DFT results

| Compound | Symmetry | Functional | Site-resolved spin magnetic moment of Hf [μB] | Site-resolved spin magnetic moment of Co [μB] |
|---|---|---|---|---|
| B2 CoHf | Pm-3m | HSE06 hybrid DFT | 0.32 | 1.74 |